HSE06+D3 gives triclinic SiAsS [P1̄] a longest center-to-vertex distance in the As coordination polyhedron of 2.467 Å.